Simulation summary

wurtzite AlN (space group P63mc), Sn on Al's site, charge -1, no free-carrier scattering, 1e20 defects/cm³ by PBEsol (partly with r2SCAN force constants) + T-matrix and Boltzmann transport (remark: the same calculation in r2SCAN missed its lab check on dopants that give free carriers) -> mean phonon-defect scattering rate at 2 THz (mass perturbation only) 2.3 ns⁻¹, mean phonon-defect scattering rate at 3 THz (mass perturbation only) 22 ns⁻¹, mean phonon-defect scattering rate at 4 THz (mass perturbation only) 210 ns⁻¹, mean phonon-defect scattering rate at 6 THz (mass perturbation only) 110 ns⁻¹, mean phonon-defect scattering rate at 8 THz (mass perturbation only) 65 ns⁻¹, mean phonon-defect scattering rate at 12 THz (mass perturbation only) 65 ns⁻¹
β-gallia, substitutional magnesium impurity at the gallium site, octahedrally coordinated Ga site, q = -1, defect density 1e20 cm⁻³, without phonon-carrier scattering by PBEsol (partly with r2SCAN force constants) + T-matrix and Boltzmann transport (remark: the same calculation in r2SCAN missed its lab check on dopants that give free carriers) -> mean phonon-defect scattering rate at 1.5 THz (mass perturbation only) 0.19 ns⁻¹, mean phonon-defect scattering rate at 2 THz (mass perturbation only) 0.67 ns⁻¹, mean phonon-defect scattering rate at 3 THz (mass perturbation only) 2.3 ns⁻¹, mean phonon-defect scattering rate at 4 THz (mass perturbation only) 14 ns⁻¹, mean phonon-defect scattering rate at 6 THz (mass perturbation only) 41 ns⁻¹